Simulation summary

Task: estimate the GGA-PBEsol result for Sc3CS2 in P-3m1.
Answer: resistivity ρ at 300 K 20 μΩ·cm

Task: estimate the r²SCAN result for Re3H in P6322.
Answer: resistivity ρ at 300 K 20 μΩ·cm

Q: What does r²SCAN give for Pt2NiZr in I4/mmm?
A: The resistivity ρ at 300 K is 15 μΩ·cm.

Q: What does r²SCAN give for Ir3Sc3GeP2 in P-62m?
A: The resistivity ρ at 300 K is 36 μΩ·cm.

Q: What does GGA-PBEsol give for In2Lu in Cmmm?
A: The resistivity ρ at 300 K is 18 μΩ·cm.

Task: estimate the GGA-PBEsol result for AlGa2Zr in I4/mmm.
Answer: resistivity ρ at 300 K 11 μΩ·cm

Task: estimate the r²SCAN result for Sr3Na2 in P6_3/mmc.
Answer: resistivity ρ at 300 K 18 μΩ·cm

Task: estimate the GGA-PBEsol result for Sc4SnCN2 in P3m1.
Answer: resistivity ρ at 300 K 21 μΩ·cm